Computed values

Formula & Space group & Case & Method & Remark & Surface formation energy [J/m^2] \\
\hline
Cu$_{2}$K$_{4}$Te$_{2}$S(111) slab & No. 60 & - & r²SCAN & - & 0.22 \\
TcMo$_{3}$V$_{4}$(011) slab & No. 47 & - & r²SCAN & - & 2.95 \\
Tl5Te3 & I4/mcm & (001) surface & r²SCAN+rVV10 & - & 0.34 \\
DySbO3 & Pnma & (010) surface & r²SCAN & - & 0.59 \\
FeGeSi$_{30}$(001) slab & No. 1 & without spin polarization & r²SCAN & may be polar & 1.40 \\
Sc2Hf3Pt3Cu2Sn5 & C2 & (20-1) surface & r²SCAN & may be polar & 1.82 \\
ZrTaIr2SnSb & P-4m2 & (001) surface & r²SCAN & may be polar & 2.14 \\
InCuSi$_{4}$P$_{4}$(011) slab & No. 1 & - & r²SCAN & may be polar & 1.13 \\
Rh$_{12}$GaSb$_{11}$Se$_{12}$(10$\bar{1}$0) slab & No. 143 & - & r²SCAN+rVV10 & - & 1.40 \\
GaSnTaO6 & Pbcn & (010) surface & r²SCAN & - & 0.85 \\
BaCuGa & P63/mmc & (10-12) surface & r²SCAN & - & 0.58 \\
Sr$_{3}$SO$_{4}$F$_{4}$(121) slab & No. 51 & - & r²SCAN & - & 0.53 \\
Al$_{2}$Nb$_{4}$C$_{3}$(0001) slab & No. 194 & - & r²SCAN & - & 1.49 \\
B$_{2}$C$_{3}$N$_{6}$(0001) slab & No. 167 & - & r²SCAN & - & 0.02 \\
Ca$_{4}$Ga$_{6}$O$_{14}$(111) slab & No. 42 & - & r²SCAN & may be polar & 1.24 \\
Pd$_{2}$HfSr(001) slab & No. 123 & - & r²SCAN & - & 0.66 \\